Simulation summary

crystal & symmetry & functional & remark & alloy formation enthalpy from the Pm$\bar{3}$m parent compounds SrNiO$_3$ and SrMnO$_3$ [meV atom⁻¹] \\
\hline
Sr3Mn2NiO9 & P-3m1 & DFT-HSE06 & doubtful: it includes the strain energy of another functional's geometry & 12.09 \\